Computed values

We ran HSE on Si vacancy in Ag2CdSiSe4 [I-42m] and found that its (3-/2-) level relative to the valence band maximum is 1.39 eV and its (3-/2-) level's depth below the conduction band minimum is 0.01 eV.
We ran HSE on magnesium on the thallium site (Mg_{Tl}) in tetragonal Li5TlO4 [P42/nmc] and found that its (1-/0) level relative to the valence band maximum is 1.19 eV and its (1-/0) level's depth below the conduction band minimum is 2.11 eV.